formula; system; theory; remark; segregation energy at the preferred site with respect to the substitutional position in bulk Cu (negative = exothermic) [eV]
Ag solute at the Σ9(114)[1-10] STGB in fcc Cu; one segregated atom for every 1.08 nm² of boundary; RPBE; the same calculation in r2SCAN missed its lab check; -0.41